DFT results

| Crystal | Space group | System | Theory | Remark | Result |
|---|---|---|---|---|---|
| 4H-CSi | - | C-site O adjacent to C-site B, 4H host, one h and one k site of the C sublattice, 0 charge state, spin-1/2, near-Cs symmetry | HSE06 hybrid DFT | - | total boron spin population 0.01 electrons; total carbon spin population 0.19 electrons; total oxygen spin population 0.11 electrons; total silicon spin population 0.69 electrons |
| h-BN | P6_3/mmc | interstitial H atom adjacent to an interstitial H atom, lattice parameters fixed at measured values, defect charge +1, total spin 1/2, approximate point group Cs | DD-PBE0 on HSE06 geometries | this charge is never the stable one | total boron spin population 0.09 electrons; total hydrogen spin population 0.36 electrons; total nitrogen spin population 0.55 electrons |